First-principles data

formula, space group, case, functional, remark, result
gaseous CrO2(OiPr)2, -, name: diisopropoxodioxochromium, G0W0@ωB97X-D3(BJ)//ωB97X-D3(BJ), not checked against measurements, "ionization energy of occupied level 13, counted from the highest, degenerate levels grouped 15.3 eV; ionization energy of occupied level 14, counted from the highest, degenerate levels grouped 15.3 eV; ionization energy of occupied level 15, counted from the highest, degenerate levels grouped 15.8 eV; ionization energy of occupied level 16, counted from the highest, degenerate levels grouped 16.9 eV; ionization energy of occupied level 17, counted from the highest, degenerate levels grouped 19.7 eV; ionization energy of occupied level 18, counted from the highest, degenerate levels grouped 22.8 eV"
TS of the protolysis TaI₅(g) + HBr(g) → TaBrI₄(g) + HI(g), -, singlet PES, ωB97X-D3(BJ), -, breaking Ta–I bond length 2.91 Å; Mayer bond order of the breaking Ta–I bond 0.66; breaking H–Br bond length 1.74 Å; Mayer bond order of the breaking H–Br bond 0.39; interatomic distance R(Ta-Br) of the incipient bond 2.71 Å; Mayer bond order (MBO) of the Ta–Br bond being formed 0.65
alpha-alumina, R3̄c, "Ptᵢ defect, charge -1, spin 1/2, about C1 symmetry, nucleus: O with 3 Al at 1.81 to 1.99 Å and 1 Pt at 2.15 Å, 2.15 Å from the atom with the most spin", r2SCAN on HSE06 geometries, this charge is never the stable one; in a test radical the isotropic part was over 25% off the all-electron value, ¹⁷O hyperfine coupling (Axx + Ayy + Azz)/3 -116 MHz; A_dip(¹⁷O) (A∥ = A_iso + 2A_dip) -25.7 MHz
an O vacancy near the interface of HfO2/SiO2 on Si(001) (model 2), -, "2.0 Å into the amorphous HfO2 from interface 3, the second interface of SiO2 with HfO2, at a site bonded to 3 Hf, Fermi level at the VBM of Si, against O2 molecules", HISS, one site in one model; the defect moves or rebonds away from this site; a lower structure may be missing; not checked against measurements, defect formation energy in charge state +2 2.84 eV
baddeleyite-type hafnium oxide, -, "nearest-neighbor Ti(Hf)–N(O) pair, charge +2, spin 1/2, on the O site with 3 Hf at a mean 2.08 Å, about C1 symmetry, nucleus: O with 3 Hf at 2.04 to 2.12 Å, 2.8 Å from the atom with the most spin", PBEsol on HSE06 geometries, -, ¹⁷O hyperfine coupling (Axx + Ayy + Azz)/3 -5.12 MHz; A_dip(¹⁷O) (A∥ = A_iso + 2A_dip) -3.91 MHz; ¹⁷O quadrupolar coupling constant CQ -0.72 MHz; N↑ − N↓ in the atom's Voronoi cell 0.024 electrons
splitting of Zn(C₂H₅)₂* into Zn(C₂H₅)* and C₂H₅* on the (110) face of molybdenum with preadsorbed chlorine at 8.0 × 10¹⁴ cm⁻², -, slab cell with a surface area of 1.12 nm², harmonic transition-state theory on optB88-vdW//rev-vdW-DF2, "the same calculation in rev-vdW-DF2 missed its lab check on clean surfaces' barriers; the layer rearranges into a higher form than its reference, and a lower one may exist; the saddle has no imaginary mode on a rigid slab; may be too fast, as any rise to the separated fragments isn't counted", lg(k_fwd/s⁻¹) at 200 °C 10.3; lg(k_fwd/s⁻¹) at 300 °C 10.8; lg(k_fwd/s⁻¹) at 400 °C 11.2
gaseous SbCl2(NEt2), -, name: dichloro(diethylamido)antimony, CCSD(T)//ωB97X-D3(BJ), not checked against measurements, IP_vert 8.61 eV; adiabatic electron affinity (EA_a) 1.42 eV; anion vertical electron detachment energy (VEDE) 2.94 eV
Ga-site-doped GaAs (F-43m) with 3.4×10²⁰ Ca atoms per cm³ (1.56% of that sublattice), -, "periodically repeated neutral dopants, lattice constants fixed at the undoped r2SCAN values, no SOC", LAK on r2SCAN geometries, not checked against measurements, energy of the lowest VBM-derived level in the doped crystal relative to the undoped VBM -0.323 eV; spectral weight of the lowest sublevel of the split valence band edge 9 %; Ev(doped) − Ev(undoped) for the second-lowest sublevel of the split edge 0.048 eV; weight of the second-lowest split VBM level in the spectral function 89 %
a bilayer of α-In2Se3-type Al2Te3 (fourfold side up) on α-In2Se3-type Al2Te3 (fourfold side down) sliding from AbBcA BaCcB to AbBcA CbAaC stacking, -, "sites lettered from the bottom, anions in capitals", DFT-LDA, not checked against measurements, Frenkel-Kontorova shear soliton energy 0.784 eV/nm; Frenkel-Kontorova tensile soliton energy 1.367 eV/nm; Frenkel–Kontorova width of a tensile-type domain wall 6.52 nm
"SiH₂Cl₂* → SiHCl₂* + H* step on Ni/Si-terminated NiSi(111) carrying 1.9 preadsorbed N,N'-dimethylacetamidinate (Me-amd) ligands per nm²", -, "1.54 nm² cell, Me-amd: N,N'-dimethylacetamidinate", optB88-vdW//rev-vdW-DF2, "the same calculation in rev-vdW-DF2 missed its lab check on clean surfaces' barriers; the barrier may be too high, as the path starts above the reactants' lowest state; the layer rearranges into a higher form than its reference, and a lower one may exist; the search may have missed a lower arrangement of the layer; the saddle is mainly another motion than the bond's breaking; the clean surface's cell may differ in width", "TS energy shift, covered minus clean surface, gas-referenced 0.04 eV"
T-phase (P42/nmc) ZrO₂ (101) film with 6 layers of metal ions and vacuum on both sides, -, "both faces clean, 1 O vacancy and 1 substitutional Ba (Zr site, mid-film) per 45 Å² cell, (hkl) in the 3.6 × 3.6 × 5.2 Å setting", one-shot HSE06 on r2SCAN+rVV10 orbitals and geometries, not checked against measurements; includes the doped film's leaving its phase; the k-mesh can miss a band edge, surface ionization potential on the side where the vacuum level lies higher 7.94 eV; ionisation energy I measured to the lower of the slab's two vacuum levels 7.49 eV; electron affinity Eea of the termination with the higher vacuum energy 2.65 eV; depth of the conduction band minimum below the lower of the two surface vacuum levels 2.20 eV; calculated energy gap (counting any surface states) 5.3 eV
wurtzite gallium nitride, P6₃mc, "nearest-neighbor V(Ga)–Ge(Ga) pair, total spin moment of 2 μB in the 0 charge state and 1 μB in the -1 charge state", HSE06 + one-dimensional multiphonon theory, "from an extrapolated curve; such values missed their lab check badly, and real capture can be far faster", "direct NMP electron capture cross section, 300 K, charge state 0 1.1e-22 cm²; direct NMP electron capture cross section, 150 K, charge state 0 3.2e-23 cm²; direct NMP electron capture cross section, 450 K, charge state 0 4.9e-22 cm²; electron capture coefficient Cn at 300 K by direct multiphonon capture, initial charge state 0 2.7e-15 cm³/s; local Arrhenius activation energy of the electron-capture cross-section σn at about 300 K, trap charge 0 before capture 0.08 eV"
amorphous oxide of Ga and Zn in the atomic ratio 2:1, -, "O atom (bonded to 2 Ga and 1 Zn at 1.83 to 1.94 Å) (the lower in coupling of 2 such), defect-free, melt-quenched sample 3", r2SCAN meta-GGA, such values missed their lab check; a learned potential made the glass, C_Q(¹⁷O) 5.29 MHz; η (EFG) 0.74
gas-phase protolysis WH2Cp2 + PH3 → WH2(PH2)Cp + CpH, -, -, ωB97X-D3(BJ), -, "TS entropy at 298 K and 1 bar relative to separated reactants (singlet pathway, step 1 of 2) -145.4 J/(mol K); zero-point energy contribution to the transition-state enthalpy relative to the separated reactants (singlet pathway, step 1 of 2) 1.9 kJ mol⁻¹"
a free-standing (011) film of 7 cation layers cut from non-polar orthorhombic (Pbcn) ZrO2, -, "indexed on a 5.0 × 5.6 × 5.2 Å cell, bare", one-shot HSE06 on r2SCAN+rVV10 orbitals and geometries, this method missed its lab check; the Pbcn crystal isn't quite a minimum; it may have no barrier to the lower form; only metastable; the k-mesh can miss a band edge, ionisation energy from the bulk band edge (mean of both faces) 7.20 eV
OsSi, Pm-3m, "free-standing 1.18 nm diameter [110] nanowire, 36 atoms per repeat, as Os18Si18", PBEsol on rescaled r2SCAN geometries, this method missed its lab check on elements' work functions, electron work function 4.89 eV
reaction Ru(EtCp)2* → Ru(EtCp)* + (EtCp)* on Al-terminated RuAl(100) precovered with 2.5 CH3 per nm², -, slab cell with a surface area of 1.61 nm², harmonic transition-state theory on RPBE//rev-vdW-DF2, "the saddle has no imaginary mode on a rigid slab; DFT didn't follow the whole path; may be too fast, as any rise to the separated fragments isn't counted; the reactant is unbound in this method, so this means little", lg(k_fwd/s⁻¹) at 200 °C -14.3; lg(k_fwd/s⁻¹) at 300 °C -9.7; lg(k_fwd/s⁻¹) at 400 °C -6.5
diffusion of the interstitial O along the coincidence interface of tetragonal MoSi2(110) with N-terminated TiN(111), -, "4:9 supercell match, relative rotation 0.1°, with the strain (0.9% and 0.6%) applied to TiN", r2SCAN meta-GGA, this method missed its lab check; an idealized interface, energy of the defect at the boundary minus that of the same defect in bulk MoSi₂ -3.59 eV
an extra La atom in amorphous Zr2Al2O7, -, "charge +3, Fermi level at mid-gap, mean over cells' lowest sites", PBEsol on r2SCAN geometries, not checked against measurements; a learned potential made the glass, E_sol vs. bulk La -4.35 eV; incorporation energy relative to an isolated La atom -9.09 eV
otherwise H-covered AlN(0001), -, "reaction B(C2H5)3(g) + NH2* → NH(B(C2H5)2)* + C2H6(g) (exchange with a surface group; the two bonds swap partners) at a surface Al atom, H on three top atoms in four, a neighbouring Al bears H, 1.00 nm² cell", r2SCAN+rVV10, the surface rearranged as it relaxed, "μz(TS) − μz(initial surface) per cell with z pointing out of the surface 0.12 e Å; shift in the cell's dipole toward the vacuum after the step and purge of any gaseous product, referenced to the pre-step surface 0.08 e Å"
Co replacing Sc at the coincidence heterointerface of Al₃Sc(111) and the N-terminated (111) face of TiN, -, "interfacial solute density of one atom per 0.87 nm², 1:4 surface cells in coincidence at 0°, TiN side strained by -3.4% and -3.4%", RPBE, "not checked against measurements; an idealized interface, with no sites tried inside the TiN; the solute relaxes over 1 Å off that site", "lowest segregation energy, referenced to a substitutional site in bulk Al₃Sc (negative values favour segregation) -0.69 eV"
strontium oxide, Fm3̄m, -, r2SCAN meta-GGA, -, "q_Bader(O), 6-fold Sr-coordinated site -1.52 e; q_Bader(Sr), 6-fold O-coordinated site 1.52 e"
"aqueous conversion of [WF3(OH)2(H2O)]⁻ (octahedral, triplet) to [WF3(OH)2]⁻ (trigonal bipyramidal, triplet)", -, liquid water as the balancing species, PBE0-D3(BJ)/SMD//B3LYP-D4 with no outer waters, not checked against measurements; a species may have a lower form, standard Gibbs free energy change at 25 °C 9.9 kJ mol⁻¹
cubic indium oxide, -, "nearest-neighbor Mg(In)–Al(In) pair, charge 0, spin 1/2, on the In site with 6 O at a mean 2.18 Å and the In site with 6 O at a mean 2.19 Å, about C1 symmetry, nucleus: O with 1 Al at 1.97 Å and 2 In at 2.26 to 2.35 Å, with the most spin", r2SCAN on HSE06 geometries, "a lower, rearranged state exists", ¹⁷O quadrupolar coupling constant CQ -10.4 MHz; N↑ − N↓ in the atom's Voronoi cell 0.670 electrons